DFT results

According to r2SCAN+SOC, an In-for-Cd substitution in monoclinic CdNa$_{6}$Ge$_{2}$ [C2/m] (1 in 4) has a density of states within about 0.4 eV of the Fermi level of 0.193 states/eV per atom.